DFT results

r2SCAN+rVV10 predicts that a sheet of Pb2FeC6N6 in P-3, trigonal (1L nanosheet) has an electron affinity of 0.84 eV.
vdW-DF2 gives a cesium chlorostannate(10-10) slab in P-3m1, trigonal (d_slab = 18.7 Å) an electron affinity of 3.98 eV.
PBEsol gives a Sn2CdBeAs4(100) slab in I-4, tetragonal (d_slab = 8.7 Å) an electron affinity of 4.12 eV.
PBEsol gives a CrKSeTe(11-20) slab in R3m, rhombohedral (d_slab = 5.9 Å) an electron affinity of 3.46 eV.
LDA gives an AlCd2AgS4(100) slab in I-42m, tetragonal (d_slab = 11.5 Å) an electron affinity of 5.23 eV.
r2SCAN+D3(BJ) predicts that a sheet of TlCl2Br in Cm, monoclinic (1L nanosheet) (remark: doubtful) has an electron affinity of 5.31 eV.
TASK predicts that a sheet of Sn2TeSe6 in C2/m, monoclinic (N = 2 layers) has an electron affinity of 4.75 eV.
r2SCAN+D3(BJ) predicts that a neutral O vacancy (site 4 of 6) in a sheet of HBiSe2O6 (30-atom cell) (remark: doubtful) has an electron affinity of 2.43 eV.
PBEsol+D3 gives the (110) surface of LiSb3O4Cl2 in Amm2 (7.5 Å film) an electron affinity of 3.33 eV.
HSE06 predicts that a PdNa2Se2(100) slab in Cmc21, orthorhombic (d_slab = 3.7 Å) has an electron affinity of 2.52 eV.
HSE06+D3(BJ) predicts that a sheet of AgS2 in Fmmm, orthorhombic (1L nanosheet) has an electron affinity of 5.09 eV.
vdW-DF2 gives a λ-manganese(IV) oxide(001) slab (d_slab = 4.0 Å) (remark: not the ground state) an electron affinity of 5.91 eV. In the lab, MnO2 (β, P42/mnm) shows an electron affinity of 5.29 eV (pyrolytic, high vacuum after heat treatment).